Pd (palladium) in Fm-3m, under uniaxial tension along [100], all other stress components relaxed | r2SCAN (remark: a lower, probably false magnetic state was set aside; past the first instability in r2SCAN) | spacing of the Pd-Pd neighbours stretched most by the load at 37.5% strain in tension 3.245 Å | spacing of the Pd-Pd neighbours stretched most by the load at 40% strain in tension 3.284 Å | spacing of the Pd-Pd neighbours stretched most by the load at 42.5% strain in tension 3.324 Å | spacing of the Pd-Pd neighbours stretched most by the load at 45% strain in tension 3.364 Å